| Crystal | Space group | Case | Functional | Lattice parameter along the a axis [Å] | Unit cell dimension c [Å] | Mass density [g/cm³] | Average nearest-neighbour interatomic distance [Å] | Shortest Y–neighbor distance in the first coordination shell [Å] | Longest center-to-vertex distance in the Y coordination polyhedron [Å] |
|---|---|---|---|---|---|---|---|---|---|
| O8 Si1 W1 Y2 | I-4 | [001] axis strained uniaxially by +1.5% | DFT (PBEsol) | 5.012 | 11.05 | 6.195 | 1.831 | 2.265 | 2.440 |